Q: What does B3LYP-D4/C-PCM give for the first transition state in the aqueous cleavage of the Hf-N bond of HfF3-NHHf(OH)3 (a cluster model of the oxidised surface of a nitride of Hf) by H2O2 (keeping its O-O bond) (3 further explicit waters, etchant at 1 mol/L, a path on which the metal first binds the new group; at this point: Hf-O forms)?
A: The d(Hf–N) for the bond to the leaving group is 2.217 Å, the abs(ν_imag) is 74 1/cm, the length of the forming Hf–O bond is 3.095 Å and the forming bond–leaving group bond angle is 70 deg.